DFT results

Compound; Symmetry; System; Functional; Remark; Result
Gd3CuO6; P-1; temperature: 300; r2SCAN+U; without scattering by spins; "phonon thermal conductivity κph in the direction where it is highest, from the Boltzmann equation with r2SCAN+U at 300 K 3.68 W/m-K; average lattice thermal conductivity of the isotopically pure crystal at 300 K (BTE, r2SCAN+U) 3.37 W/m-K; a-axis lattice thermal conductivity κ_lat at 300 K (r2SCAN+U, phonon BTE) 3.59 W/m-K; lattice contribution to the thermal conductivity along b at 300 K (Peierls–Boltzmann equation, r2SCAN with a Hubbard U correction) 3.56 W/m-K; κL along c at 300 K (r2SCAN+U, phonon BTE) 2.99 W/m-K"
barium zincate; P3121; -; r²SCAN; -; heat of formation -2.26 eV/atom